## (100) tetragonal Cs2MoOCl5 surface (space group I4mm), film 10.7 angstroms in thickness
PBEsol results
surface energy: 0.10 J/m²